Simulation summary

monoclinic HfO2 (P21/c), interstitial Ru, net spin 0 μB at charge 0 and 1 μB at charge -1, in a metastable form at charge -1 | r²SCAN + one-dimensional multiphonon theory with HSE06 coupling (remark: one charge is never the lowest (negative U); from an extrapolated curve; near or past the s-wave limit, so it only shows fast capture; such values missed their lab check badly, and real capture can be far faster) | electron capture cross-section σ$_n$ at 300 K via direct multiphonon emission, defect charge q = 0 before capture: 7.8e-15 cm²